Simulation summary

The band of the bend of OH bonded to Hf (the higher in wavenumber of 2 such; one mode per cell) at the reacting site after the step Hf-O-H* + SiMe3(NMe2) → Hf-O-SiMe3* + HNMe2 (earlier: HfCl4 binds at O-H and loses Cl as HCl, then H2O replaces the grafted group's Cl with OH, releasing HCl (three times)) on SiO2(101) (α-cristobalite, 4.9 single silanols/nm²) (lateral cell size 1.6 nm²) was studied in rev-vdW-DF2 (remark: not checked against measurements; another conformer than in r2SCAN+rVV10; the product may have lower forms; less sure, as it couples to atoms that were held), where its IR intensity per cell with the field normal to the surface equals 6.5 km/mol.
Within r2SCAN+rVV10, the band of the symmetric W-F stretch of F bonded to Ru and W (one mode per cell) at the reacting site after the step WF6 → WF5* + F* on bare Ru(0001) (1.0 nm² cell) (remark: not checked against measurements; the product may have lower forms) is found to have an IR intensity per cell with the field normal to the surface of 5.2 km/mol.
Within PBEsol, the band of the Si-N stretch of NH2 bonded to Hf and Si (4 modes per cell) at the reacting site after the step N-HfCl3* + N2H4 → N-HfCl2(NHNH2)* + HCl (earlier: HfCl4 binds at N-H and loses Cl as HCl) on β-Si3N4(0001) (NH2: 6.0 nm⁻², NH: 6.0 nm⁻²) (lateral cell size 1.5 nm²) (remark: not checked against measurements; the product may have lower forms) is found to have an IR intensity per cell with the field normal to the surface of 110 km/mol.
Within PBEsol, the band of the umbrella of CH3 bonded to Si (one mode per cell) at the reacting site after the step SiH3CH3(g) → SiH3* + CH3* (at the two atoms of one dimer (bare Si and bare Ge)) on otherwise H-terminated Si(001)-2×1 (lateral cell size 2.4 nm²) (remark: not checked against measurements; the product may have lower forms; rough, from few k-points) is found to have an infrared band strength per cell, summed over the two in-plane axes of 0.4 km/mol.
The band of the rock of CH3 bonded to C (mixed with the C-C stretch of CH3 bonded to C; the 3rd highest in wavenumber of 4 such; 2 modes per cell) at the reacting site before the step O-AlMe(OiPr)* + H2O → O-Al(OH)(OiPr)* + CH4 (earlier: AlMe2(OiPr) monomer binds at O-H and loses Me as CH4) on amorphous InGaZnO4 with a surface OH density of 6.9 nm⁻² (lateral cell size 1.2 nm²) was studied in rev-vdW-DF2 (remark: not checked against measurements; one small patch, and a learned potential made the glass), where its IR intensity per cell with the field normal to the surface equals 0.7 km/mol.
Within PBEsol, the band of the bend of OH bonded to Al (mixed with the Al-O stretch of OH bonded to Al; motion of the slab's own bonds; the higher in wavenumber of 2 such; one mode per cell) at the reacting site before the step O-H* + HfCl4 → O-HfCl3* + HCl on amorphous Al2O3 with a surface OH density of 7.2 nm⁻² (lateral cell size 1.1 nm²) (remark: not checked against measurements; one small patch, and a learned potential made the glass; other bonds also changed, which the equation doesn't show) is found to have an IR intensity per cell with the field normal to the surface of 3.9 km/mol.
Within r2SCAN+rVV10, the band of the bend of OH bonded to two Hf (the 3rd highest in wavenumber of 4 such; 2 modes per cell) at the reacting site before the step O-H* + (O)2HfCl2* → (O)3HfCl* + HCl (earlier: HfCl4 binds at O-H and loses Cl as HCl, then the grafted group loses Cl as HCl to another O-H; one surface proton had also moved) on hydroxylated (001) face of monoclinic-phase HfO2 with bridge-bonded OH at an areal density of 7.6 nm⁻² (lateral cell size 1.1 nm²) (remark: not checked against measurements) is found to have an IR intensity per cell with the field normal to the surface of 10 km/mol.
The band of the rock of CH3 bonded to C (mixed with the wag of CH2 bonded to C and Zn; the 4th highest in wavenumber of 5 such; 2 modes per cell) at the reacting site after the step ZnEt2 → ZnEt* + Et* on bare molybdenum (110) substrate (lateral cell size 1.1 nm²) was studied in r2SCAN+rVV10 (remark: not checked against measurements; the product may have lower forms), where its IR intensity per cell with the field normal to the surface equals 0.6 km/mol.